DFT results

Compound & Symmetry & Case & Method & Remark & Result \\
\hline
orthorhombic TaPb2ScO6 & #25 & -1% equibiaxial strain in (001) & DFT (PBEsol) & - & E(ε) − E(0) 2.123 meV per atom; avg. in-plane stress (+ = tension) -2.317 GPa \\
trigonal LiSbTe2 & #164 & uniaxial strain ε = -2% along [0001] & DFT (PBEsol) & - & E(ε) − E(0) 1.465 meV per atom; uniaxial stress σ (positive in tension) -0.831 GPa \\
tetragonal Cu2Ni & #139 & -0.8% equibiaxial strain in (001) & MEAM (force field) & - & E(ε) − E(0) 0.748 meV per atom; avg. in-plane stress (+ = tension) -1.349 GPa \\
PbSiF6 & R-3 & -0.5% biaxial strain in the (10-10) plane & DFT (PBEsol) & - & E(ε) − E(0) 0.152 meV per atom; avg. in-plane stress (+ = tension) -0.317 GPa \\
As & - & free-standing 2D crystal, biaxial strain ε∥ = +2% & DFT (PBEsol) & doubtful & E(ε) − E(0) 7.661 meV per atom \\
HfO2 & P42/nmc & +2% biaxial strain in the (001) plane & DFT (PBEsol) & - & E(ε) − E(0) 15.48 meV per atom; avg. in-plane stress (+ = tension) 11.56 GPa \\
CrFe3O6 & R3 & +2% biaxial strain in the (0001) plane, other dimensions held & PET-OMat-S (machine-learned potential) & - & E(ε) − E(0) 11.84 meV per atom; avg. in-plane stress (+ = tension) 8.656 GPa \\
Ga2AlBAs4 & P3m1 & -1.5% uniaxial strain along [1-100] & DFT (PBE) & - & E(ε) − E(0) 1.601 meV per atom; uniaxial stress σ (positive in tension) -1.639 GPa \\
monoclinic Al3InO6 & #8 & +1.6% equibiaxial strain in (001) & SevenNet-l3i5 (machine-learned potential) & - & E(ε) − E(0) 2.406 meV per atom; avg. in-plane stress (+ = tension) 2.320 GPa \\
monoclinic CoFeO2 & #10 & -2.25% (100) biaxial strain, out-of-plane dimension fixed & DFT (PBEsol) & doubtful & E(ε) − E(0) 14.34 meV per atom \\
cubic SnBaO3 & #221 & +1.2% equibiaxial strain in (110) & DFT (PBEsol) & - & E(ε) − E(0) 3.568 meV per atom; avg. in-plane stress (+ = tension) 3.545 GPa \\
LiCuMn2O4 & P-1 & -3.6% biaxial strain in the (001) plane & PET-OMat-S (machine-learned potential) & doubtful: the cells may differ in a second way, such as a distortion that only some of them made, so their differences needn't come from the stated change & E(ε) − E(0) 22.98 meV per atom; avg. in-plane stress (+ = tension) -8.073 GPa \\
ferroelectric NaNO2 & - & strained +1.5% in shear between [001] and [100] & DFT (PBEsol) & - & E(ε) − E(0) 0.048 meV per atom; shear stress σs 0.075 GPa \\
trigonal HgCdSe2 & #156 & -1% equibiaxial strain in (0001) & DFT (PBE) & - & E(ε) − E(0) 1.517 meV per atom; avg. in-plane stress (+ = tension) -0.791 GPa \\
trigonal Mo4S4Se3Te & #156 & +0.75% equibiaxial strain in (0001) & GFN1-xTB (tight binding) & doubtful: it relaxed to a cell whose proportions differ from the given one's by over 8% & E(ε) − E(0) 1.066 meV per atom; avg. in-plane stress (+ = tension) 1.179 GPa \\
PbSe & - & free-standing 2D crystal, uniaxially strained in-plane by -0.5%, normal to a shortest lattice vector & PET-OMat-S (machine-learned potential) & - & E(ε) − E(0) 0.119 meV per atom; uniaxial stress as force per unit width (positive for tension) -0.153 N/m \\
tetragonal TaBiO4 & #141 & uniaxial strain ε = -3% along [001] & PET-OMAD-S+D3(BJ) (machine-learned potential) & - & E(ε) − E(0) 8.999 meV per atom; uniaxial stress σ (positive in tension) -6.408 GPa \\
LiGaMo2O8 & P-1 & -2.4% biaxial strain in the (010) plane & PET-MAD-S 1.6 (machine-learned potential) & - & E(ε) − E(0) 4.747 meV per atom; avg. in-plane stress (+ = tension) -2.469 GPa \\
GeSi3 & R3m & -1% biaxial strain in the (0001) plane & PET-OMat-S (machine-learned potential) & - & E(ε) − E(0) 2.598 meV per atom; avg. in-plane stress (+ = tension) -1.997 GPa \\
trigonal AlGaAs2 & #156 & -2% equibiaxial strain in (0001) & SevenNet-0+D3(BJ) (machine-learned potential) & - & E(ε) − E(0) 7.697 meV per atom; avg. in-plane stress (+ = tension) -2.728 GPa \\
rock-salt AgCl & Fm-3m & +0.8% biaxial strain in the (111) plane & DFT (PBEsol) & - & E(ε) − E(0) 0.176 meV per atom; avg. in-plane stress (+ = tension) 0.204 GPa \\
monoclinic Al5GaP6 & #8 & +2% equibiaxial strain in (100) & GFN1-xTB (tight binding) & - & E(ε) − E(0) 5.227 meV per atom; avg. in-plane stress (+ = tension) 1.896 GPa \\
monoclinic Ni3PtGe2Si2 & #6 & +3% equibiaxial strain in (001) & SevenNet-0 (machine-learned potential) & - & E(ε) − E(0) 10.07 meV per atom; avg. in-plane stress (+ = tension) 3.855 GPa \\
wurtzite InSb & - & under uniaxial strain of +1.5% in the [1-100] direction, other dimensions fixed & PET-OMAD-S (machine-learned potential) & - & E(ε) − E(0) 1.739 meV per atom; uniaxial stress σ (positive in tension) 1.056 GPa \\